## Bi2O2S in Pnnm
HSE06 results
calculated least direct gap: 1.85 eV

## cubic CaSiO3 perovskite in Pm-3m
PBE results
density: 4.11 g/cm³
energy above competing phases: 246 meV/atom
cohesive energy: 5.94 eV/atom
expt.: density = 4.25 g/cm³ (perovskite)

## Mn2TaAl in Fm-3m
r²SCAN results
volume: 14 Å³/atom

## NaReO4 in I41/amd
HSE06 results
calculated band gap: 5.6 eV

## GeTa2Te4 in C2/c
r²SCAN results
energy of formation: -0.4 eV/atom

## Sr2(SeO3)(SeO4) in P21/m
r²SCANh results
net moment: 0.0 μB/atom

## Cs2AlH2(BH4) in Cmcm
HSE06 results
calculated least direct gap: 1.32 eV

## K2SbAs3Te2 in P-1
r²SCAN+rVV10 results
density: 4.33 g/cm³
cohesive energy: 2.87 eV/atom

## AuCl in P21/m
r²SCAN+D4 results
net moment: 0.0 μB/atom

## LaAg2In in Fm-3m
PBE results
energy of formation: -0.4 eV/atom

## ZrCd2Tl in P4/mmm
r²SCAN results
net moment: 0.0 μB/atom

## Hf2Al in I4/mcm
r²SCAN results
density: 10.50 g/cm³
cohesive energy: 5.75 eV/atom
states at Fermi level: 0.875 per eV per atom
expt.: density = 10.283 g/cm³ (X-ray)